triclinic CaVO3 [P-1, No. 2], (0 1 0) surface plane, outermost layer O, subsurface VO by r2SCAN+U -> surface energy 0.89 J/m2
trigonal HfNb2C3 [P-3m1, No. 164], (10-12) surface plane, outermost layer HfNb2C3, subsurface HfNb2C3 by r2SCAN meta-GGA -> surface energy 1.66 J/m2
hexagonal SrNi2Al9 [P6/mmm, No. 191], (11-20) surface plane, outermost layer half a plane of Al, subsurface 2 Al and SrNi2Al3 by r2SCAN meta-GGA -> surface energy 1.24 J/m2
Ti4Cu2O [Fd-3m], (100) surface, ending in half a plane of Ti2O2 over 2 Cu by r2SCAN meta-GGA -> surface energy 2.20 J/m2
monoclinic KMnHP3O10 [C2/c, No. 15], (1 0 -1) surface plane, outermost layer O (out of PO), subsurface P (out of PO) and 2 O by r2SCAN+U -> surface energy 0.37 J/m2
CrF4 [C2/c], (310) surface, ending in F over half a plane of F, F, half a plane of F, F, F, Cr2F, 2 F, half a plane of F, F, 2 Cr, 3 F, half a plane of F and F by r2SCAN+U+rVV10 -> surface energy 0.16 J/m2
monoclinic CsLa(SO4)2 (cesium lanthanum sulfate) [P21/c, No. 14], (1 0 0) surface plane, outermost layer Cs, subsurface 2 O by r2SCAN meta-GGA -> surface energy 0.23 J/m2
monoclinic AgSbSO2F6 [P21/c, No. 14], (0 1 0) surface plane, outermost layer O (out of SO), subsurface F, F, O, S (out of SO) and 2 F by r2SCAN meta-GGA -> surface energy 0.14 J/m2
ThP2O7 [Pa-3], (210) surface, ending in half a plane of ThO over O by r2SCAN meta-GGA -> surface energy 0.99 J/m2
HfRu3Ga2 [P-3m1], (11-20) surface, ending in HfRu3Ga2 over HfRu3Ga2 by r2SCAN meta-GGA -> surface energy 2.18 J/m2
orthorhombic V3B4 [Immm, No. 71], (0 1 1) surface plane, outermost layer half a plane of V, subsurface V and B by r2SCAN meta-GGA -> surface energy 4.29 J/m2
Pt2B [Pnnm], (100) surface, ending in half a plane of B over 2 Pt by r2SCAN meta-GGA -> surface energy 1.85 J/m2
2H-gold, (10-10) surface plane, outermost layer Au, subsurface Au by r2SCAN meta-GGA -> surface energy 0.89 J/m2; vs expt.: Au (fcc, Fm-3m): mean surface energy 1.4 J/m² (solid surface tension)
Zn5Al3 [Cmmm], (010) surface, ending in half a plane of Zn2Al2 over Zn3Al by r2SCAN meta-GGA -> surface energy 1.13 J/m2
triclinic C16H12MnN2O4 [P-1, No. 2], (0 1 0) surface plane, outermost layer half a plane of H, subsurface half a plane of H and C by r2SCAN+rVV10 -> surface energy 0.13 J/m2
CaIr2ZnSi [P4/nmm], (112) surface, ending in Si over Ir by r2SCAN meta-GGA -> surface energy 1.52 J/m2